crystal; space group; system; functional; remark; result
(211) Tc₂TaHf surface; Fm3̄m; -; r2SCAN meta-GGA; -; surface energy 3.05 J/m²
Pt2GaGeSe8; C2/m; -; r2SCAN+D4; -; average volume per atom 21.4 Å³ per atom
Ba₄C₇; P2₁2₁2₁; -; r2SCAN+rVV10; -; "G-modulus 18 GPa; Young's modulus (Y) 47 GPa"
Y₃C₂; P3̄m1; -; r2SCAN+rVV10; the magnetic order is undecided; magnetic moment 0.00 μB/atom
Mo₃Ni₂O₁₂; C2/c; -; r2SCAN+U; -; formation energy from the elements -1.55 eV per atom
YYb₂LiSeS₃; Pnma; -; r2SCAN meta-GGA; -; magnetic moment 0.00 μB/atom
VBO₄; P3₁21; -; r2SCAN meta-GGA; -; "elongation of the equilibrium crystal shape 1.46; flatness of the equilibrium crystal habit 1; area fraction of the dominant facet family in the Wulff shape 47 %; area-averaged γ of the equilibrium crystal shape (ECS) 0.47 J/m²; energy of formation for a particle 5 nanometres in size -2.452 eV per atom; ECS sphericity 0.90"
LaBa₂N₂; R3̄m; -; r2SCAN meta-GGA; -; formation energy from the elements -0.94 eV per atom
PdSrO₃; Pnma; -; r2SCAN+rVV10; -; "ρ_calc 6.57 g/cm^3; ΔE vs. competing phases 42 meV/atom; atomization energy per atom 4.64 eV per atom"
ZnGa2P4H4; I-4; carriers: holes; HSE06 with spin-orbit coupling where it matters, at 300 K; -; hole density-of-states effective mass (HSE06) 0.96 m₀
AlInN₂; I4̄2d; -; r2SCAN+rVV10; -; magnetic moment 0.00 μB/atom
ZnTi₂O; Cmcm; -; r2SCAN meta-GGA; -; formation energy from the elements -1.47 eV per atom
Pt2CuB; P63/mmc; (10-12) surface; r2SCAN meta-GGA; -; work function 5.11 eV
Nb₃₇Hf₁₂Ge₂₃; Pm; -; r2SCAN meta-GGA; -; formation energy from the elements -0.56 eV per atom
ZnLa₂O₂Te₂; P4₂/nmc; neutral vacant zinc site (Va_Zn), Zn-rich growth conditions; r2SCAN meta-GGA; -; defect formation energy 2.41 eV
ZrCdO₃; R3̄; -; r2SCAN meta-GGA; -; magnetic moment 0.00 μB/atom
NdScNi; Pnma; (001) surface, no spin; r2SCAN+rVV10; -; work function 2.61 eV
Sb2SiO5; P21; -; r2SCAN+rVV10; -; "hole self-trapping energy 0.44 eV; separation between the STH level and the top of the valence band 1.48 eV"
Zr₂N; I4₁/amd; -; DFT (PBEsol); -; formation energy from the elements -1.38 eV per atom
Hf5Sn7O24; Pmmm; -; r2SCAN+rVV10; -; magnetic moment 0.00 μB/atom
ThNiIrGa2; P4/nmm; -; r2SCAN meta-GGA; -; magnetic moment 0.00 μB/atom
Ta₂Ti₃Hg₂O₁₃; C2/c; -; r2SCAN+U; -; computed bandgap energy 1.86 eV
(112) Cr₃Si₄ surface; I4/mmm; nonmagnetic calculation; r2SCAN meta-GGA; -; work function 4.23 eV
(010) Na₂MgTiP₂O₁₂S surface; Cc; -; band alignment in G0W0 (on r2SCAN's bands); -; "G0W0 ionization potential 8.89 eV; G0W0 electron affinity of the most stable surface 3.75 eV"
(101) Ba₃Ge₂S₂ surface; P2/c; -; r2SCAN meta-GGA; -; surface energy 0.35 J/m²
(101) K₂CaH₄F₈ surface; P4/nnc; -; r2SCAN meta-GGA; perhaps lowered by a distortion; surface energy 0.27 J/m²
(013) VCuK₂Te₄ surface; Fddd; -; r2SCAN+rVV10; -; surface energy 0.25 J/m²
NiLa₄SrS₄; Cmcm; -; r2SCAN meta-GGA; -; "ρ_calc 5.38 g/cm^3; ΔE vs. competing phases 35 meV/atom; atomization energy per atom 5.37 eV per atom; total DOS at the Fermi energy 0.56 per eV per atom"
B1 ZrN; -; neutral vacant nitrogen site (Va_N), N-rich growth conditions; r2SCAN meta-GGA; -; defect formation energy 3.63 eV
Mg6NbSb2N9; C2/m; -; r2SCAN+rVV10; -; magnetic moment 0.00 μB/atom
HfBa₂O₄; I4/mmm; -; r2SCAN+U; -; average volume per atom 16.7 Å³ per atom
Mg₄₅ScY₁₂; R3̄m; hydrogen in an interstitial position (Hᵢ); r2SCAN meta-GGA; -; "single-atom hydrogen binding energy in the host 0.85 eV; change in cell volume induced by one extra hydrogen atom 1.0 Å^3; change in total magnetic moment of the cell on adding one H atom 0.00 μ_B"